Simulation summary

We ran PBEsol on YSc₃AlInAs₆ (Pmm2) and found that its density of states within about 0.4 eV of the Fermi level is 0.242 states/eV per atom.